Simulation summary

* tetragonal TiZrSr2O6 (I4/m), (100) surface plane, 11.2 Å thick layer: r2SCAN meta-GGA electron affinity χ 2.93 eV
* monoclinic SnCu2Ag (P21/m): r2SCAN meta-GGA DOS within ~0.4 eV of E_F 0.233 states/eV per atom
* rhombohedral ordered SnSe0.5Te0.5 (R-3m), (11-20) surface plane, 8.6 Å thick layer: HSE06 hybrid DFT calculated smallest direct gap 1.009 eV
* InGa2N3 (Cmc21): DFT (PBE) electron effective mass 0.11 m0